{"compound": "CrNb2N3", "space_group": "I4/mmm", "method": "DFT-PBEsol", "remark": "not the ground state", "net moment [μB/atom]": 0.46}
{"compound": "Al2ScYO6", "space_group": "#164", "method": "mBJ", "remark": "doubtful", "mean electron mass [m_e]": 2.27}